NaK5O2Se (space group P4/mmm, no. 123) by r2SCAN+rVV10 -> electrons per atom (filled shells, K 3p) 6.0, band centre from the valence band top (filled shells, K 3p) -13.40 eV, electrons per atom (filled shells, O 2p) 5.4, band centre from the valence band top (filled shells, O 2p) -0.38 eV, electrons per atom (filled shells, Se 4p) 5.3, band centre from the valence band top (filled shells, Se 4p) -0.98 eV